Calculated properties

Si(SiH3)3-H cluster (silicon model) with its Si-H bond oxidized by H2O2 and HF in aqueous solution, 3 additional explicit water molecules, 1 M preassociated etchant, single-step oxidation by ωB97M-V/SMD//B3LYP-D4 (remark: this method missed its lab check) => solvation contribution to the Gibbs free energy of activation (implicit solvent, 25 °C) -21.4 kJ/mol, zero-point correction to the Gibbs free energy barrier at 25 °C -6.0 kJ/mol, thermal contribution to the activation enthalpy (excluding zero-point energy) at 25 °C 3.2 kJ/mol